Simulation summary

crystal	space group	method	E_f [eV atom⁻¹]
Sr3WO6	C2/c	r²SCAN+U	-2.99
LaAlF6	R-3m	DFT-r2SCAN	-4.15
MgMnGe2O6	R3	r²SCAN+U	-2.13
RbMnZrF7	Cmcm	r²SCAN+U+rVV10	-3.59
TiNb2Sb	P42/mmc	r²SCAN+rVV10	-0.38
ordered ZnZr0.9375Ti0.0625N2	P3m1	DFT-r2SCAN	-1.11
AgTe4	C2	r²SCAN+rVV10	0.00
Si13As9	C2/m	DFT-r2SCAN	-0.07
AlSi3C3N	Pmn21	DFT-HSE06	-0.46
U2Re2C3	C2/m	DFT-r2SCAN	-0.29
La6O8(O2)	P-31m	DFT-r2SCAN	-3.40
ZnHf2Se4	Fd-3m	DFT-r2SCAN	-1.21